Calculated properties

We ran HSE06 on In₃AlP₂As₂ (R3m) (remark: doubtful: it includes the strain energy of another functional's geometry) and found that its ΔE_f is -0.41 eV per atom.
We ran WC on silver indium aluminum fluoride (AgIn₂AlF₆) (Fm3̄m) (remark: doubtful: it includes the strain energy of another functional's geometry) and found that its ΔE_f is -2.30 eV per atom.
When rubidium indium iodide (Rb₃In₂I₅) (C2/m) is calculated with PET-MAD-S 1.6 (machine-learned potential), the ΔE_f is -1.35 eV per atom.
We ran LDA on copper mercury indium selenide (CuHg₂InSe₄) (I4̄2m) and found that its ΔE_f is -0.32 eV per atom.
When the Ba-Cu-Al compound BaCuAl₆ (P4/mmm) is calculated with r2SCAN, the ΔE_f is -0.23 eV per atom.
We ran PBEsol on the Ta-Ni compound TaNi (P4/nmm) and found that its ΔE_f is -0.26 eV per atom.
We ran PBEsol on barium palladium oxide (Ba₂PdO₄) (Cmmm) and found that its ΔE_f is -1.76 eV per atom.
We ran r2SCAN on Sc4SSe5 (C2/m) and found that its ΔE_f is -1.94 eV per atom.
When zinc germanium nitride (P6₃/mmc) is calculated with r2SCAN, the ΔE_f is 0.66 eV per atom.
When magnesium cobalt boride (MgCo₂B₂) (I4/mmm) is calculated with r2SCAN, the ΔE_f is -0.24 eV per atom.
We ran HSE06 on lithium calcium cadmium telluride (Li₂CaCd₂Te₄) (C2/m) (remark: doubtful: it includes the strain energy of another functional's geometry) and found that its ΔE_f is -0.94 eV per atom.
When the Co-Ni-Cu compound CoNiCu₄ (P4/mmm) is calculated with r2SCAN, the ΔE_f is 0.07 eV per atom.
We ran SCAN on the Y-Sc-Ag compound YScAg₂ (Fm3̄m) and found that its ΔE_f is -0.39 eV per atom.
When strontium barium oxide (SrBaO₄) (C2/m) is calculated with RPA@r2SCAN, the ΔE_f is -2.14 eV per atom.
We ran WC on the Cu-Rh-Pt compound CuRh₂Pt (I4̄m2) (remark: doubtful: it includes the strain energy of another functional's geometry) and found that its ΔE_f is -0.03 eV per atom.
We ran r2SCAN+D3(BJ) on Hg₃Se₂Te (P3m1) (remark: doubtful: it includes the strain energy of another functional's geometry) and found that its ΔE_f is -0.23 eV per atom.
We ran PET-OMat-S (machine-learned potential) on ZrNbB4 (Pmma) (2 + 2 superlattice) and found that its ΔE_f is -0.85 eV per atom.
When KHF (C2/m) is calculated with rev-vdW-DF2, the ΔE_f is -1.84 eV per atom.
We ran PBEsol on titanium tantalum silicide (TiTa₂Si₂) (P4/mbm) and found that its ΔE_f is -0.74 eV per atom.
We ran HSE06 on Cs3TeH (Pm-3m) and found that its ΔE_f is -0.75 eV per atom.
We ran PET-OMat-S (machine-learned potential) on Tl₃VSeS₃ (R3m) and found that its ΔE_f is -0.60 eV per atom.
When the Ba-Sr-Mg compound BaSrMg (F4̄3m) is calculated with r2SCAN, the ΔE_f is 0.15 eV per atom.
We ran PET-MAD-S 1.6 (machine-learned potential) on In2Ga3N5 (Imm2) and found that its ΔE_f is -0.40 eV per atom.
When Cs₆OS₂ (P3̄m1) is calculated with MACE-MPA-0 (machine-learned potential), the ΔE_f is -0.95 eV per atom.
We ran PET-OMat-S (machine-learned potential) on CaYPt4Zn2 (P-6m2) and found that its ΔE_f is -0.83 eV per atom.
When HfZrCN (Pmn2₁) is calculated with PET-MAD-S 1.6 (machine-learned potential), the ΔE_f is -1.11 eV per atom.
When CsClI₆ (R3̄m) is calculated with PET-MAD-S 1.6 (machine-learned potential), the ΔE_f is -0.68 eV per atom.
When barium yttrium gold telluride (BaYAuTe₃) (Cmcm) is calculated with MACE-MPA-0 (machine-learned potential), the ΔE_f is -1.27 eV per atom.
When CoAg₃C₆As₆ (P3̄1m) is calculated with rSCAN (remark: doubtful: it includes the strain energy of another functional's geometry), the ΔE_f is 1.34 eV per atom.
When niobium rhodium tin antimonide (Nb₄Rh₄Sn₃Sb) (P4̄3m) is calculated with optB88-vdW, the ΔE_f is -0.44 eV per atom.
We ran HSE06 on the Pt-Au-Cu-Zn compound PtAuCuZn (Pmmm) (remark: doubtful: it includes the strain energy of another functional's geometry) and found that its ΔE_f is -0.38 eV per atom.
We ran PBEsol on MnZnP₂O₇ (C2) and found that its ΔE_f is -2.01 eV per atom.